Calculated properties

formula	space group	system	functional	remark	result
diamond cubic Si	Fd-3m	B–vacancy pair (Va_Si–B_Si), charge -1, C3v symmetry, atom: the defect's B, with 3 Si as neighbours	r2SCAN meta-GGA	the ground state's spin is unsure	largest eigenvalue of the on-site force-constant matrix (all other atoms held fixed) 15.9 eV/Å²; on-site IFC (intermediate axis, other atoms fixed) 15.8 eV/Å²; on-site force constant along the softest direction (all other atoms fixed) 5.21 eV/Å²
β-Si3N4	P63/m	P–C defect pair (P_Si–C_Si), charge +1, Cs symmetry, atom: the defect's C, with 3 N as neighbours	r2SCAN meta-GGA	-	largest eigenvalue of the on-site force-constant matrix (all other atoms held fixed) 52.2 eV/Å²; on-site IFC (intermediate axis, other atoms fixed) 46.1 eV/Å²; on-site force constant along the softest direction (all other atoms fixed) 16.5 eV/Å²
4H-SiC	P63mc	N on C's site next to N on C's site, 4H polytype, charge 0, Cs symmetry, atom: the defect's N with the longer distance to its nearest Si, with 4 Si as neighbours	r2SCAN meta-GGA	-	largest eigenvalue of the on-site force-constant matrix (all other atoms held fixed) 23.1 eV/Å²; on-site IFC (intermediate axis, other atoms fixed) 19.9 eV/Å²; on-site force constant along the softest direction (all other atoms fixed) 10.8 eV/Å²
α-Al2O3	R-3c	Zr–C defect pair (Zr_Al–C_Al), charge +2, C3 symmetry, atom: the defect's C, with 3 O as neighbours	r2SCAN meta-GGA	-	largest eigenvalue of the on-site force-constant matrix (all other atoms held fixed) 67.4 eV/Å²; on-site IFC (intermediate axis, other atoms fixed) 67.1 eV/Å²; on-site force constant along the softest direction (all other atoms fixed) 23.9 eV/Å²
HfZrO4	Pc	Ta on Hf's site next to interstitial O, polar orthorhombic phase, Hf and Zr in alternate (001) planes, charge +1, at a 3-fold site of O, C1 symmetry, atom: the defect's O, with 1 O, 2 Zr and 1 Hf as neighbours	r2SCAN meta-GGA	-	largest eigenvalue of the on-site force-constant matrix (all other atoms held fixed) 28.9 eV/Å²; on-site IFC (intermediate axis, other atoms fixed) 18.2 eV/Å²; on-site force constant along the softest direction (all other atoms fixed) 4.91 eV/Å²
monoclinic ZrO2	-	O–H defect pair (O_i–H_i), charge -1, C1 symmetry, atom: the defect's H, with 1 O and 2 Zr as neighbours	r2SCAN meta-GGA	-	largest eigenvalue of the on-site force-constant matrix (all other atoms held fixed) 46.6 eV/Å²; on-site IFC (intermediate axis, other atoms fixed) 3.55 eV/Å²; on-site force constant along the softest direction (all other atoms fixed) 2.30 eV/Å²; harmonic zero-point energy difference (H minus D) 94 meV
baddeleyite-type HfO2	-	N–Sn defect pair (N_i–Sn_Hf), charge -1, at a 3-fold site of O, C1 symmetry, atom: the defect's N, with 1 O, 1 Sn and 2 Hf as neighbours	r2SCAN meta-GGA	-	largest eigenvalue of the on-site force-constant matrix (all other atoms held fixed) 35.1 eV/Å²; on-site IFC (intermediate axis, other atoms fixed) 19.0 eV/Å²; on-site force constant along the softest direction (all other atoms fixed) 12.7 eV/Å²
low quartz (SiO2)	-	F–As defect pair (F_O–As_Si), charge 0, C1 symmetry, atom: the defect's F, with 1 Si as neighbours	r2SCAN meta-GGA	-	largest eigenvalue of the on-site force-constant matrix (all other atoms held fixed) 37.5 eV/Å²; on-site IFC (intermediate axis, other atoms fixed) 4.05 eV/Å²; on-site force constant along the softest direction (all other atoms fixed) 3.49 eV/Å²